Relaxed structures from a DFT study of a free-standing 1.07 nm diameter [110] nanowire of ZrN (Fm-3m); 24 atoms per repeat

They can include metastable forms, forms that only their symmetry keeps from distorting, and reference structures, such as a clean host or a free molecule. Many lattices were held, and may come from another functional.

A wire (12 N and 12 Zr atoms), relaxed in PBEsol:
24
Lattice="3.2402 0 0 0 21 0 0 -10.5 18.1865" pbc="T F F"
N 1.62 7.26 4.747
N 0 4.248 4.793
Zr 0 6.172 5.541
Zr 1.62 3.478 5.814
Zr 1.62 8.862 5.888
N 1.62 5.198 7.051
N 0 8.02 7.086
N 0 2.519 7.162
Zr 1.62 7.103 8.377
Zr 1.62 1.567 8.516
Zr 0 4.367 8.469
Zr 0 9.696 8.542
N 0 0.862 9.583
N 1.62 3.308 9.725
N 0 6.166 9.741
N 1.62 8.973 9.791
Zr 0 7.901 10.968
Zr 0 2.209 11.147
Zr 1.62 5.193 11.079
N 1.62 1.823 12.437
N 0 4.28 12.374
N 1.62 7.15 12.371
Zr 0 6.212 13.469
Zr 1.62 3.432 13.567

A wire (12 N and 12 Zr atoms, net moment 0.1 μB), relaxed in r2SCAN:
24
Lattice="3.2402 0 0 0 21 0 0 -10.5 18.1865" pbc="T F F"
N 1.62 7.266 4.711
N 0 4.237 4.768
Zr 0 6.196 5.47
Zr 1.62 3.462 5.78
Zr 1.62 8.91 5.845
N 0 8.027 7.049
N 0 2.493 7.146
N 1.62 5.184 7.059
Zr 1.62 7.136 8.359
Zr 1.62 1.529 8.515
Zr 0 4.359 8.463
Zr 0 9.769 8.552
N 0 0.836 9.585
N 1.62 3.313 9.71
N 0 6.154 9.733
N 1.62 8.999 9.804
Zr 0 7.911 10.973
Zr 1.62 5.188 11.119
Zr 0 2.151 11.196
N 0 4.252 12.391
N 1.62 7.17 12.387
N 1.62 1.795 12.458
Zr 0 6.251 13.537
Zr 1.62 3.414 13.627
